## monoclinic HfO2 (P21/c), Cd on Hf's site, net spin 1 μB at charge -1 and 0 μB at charge -2
HSE results
remark: one charge is never the lowest (negative U)
ε(-/2-) − Ev: 1.10 eV
Ec − ε(-/2-): 4.62 eV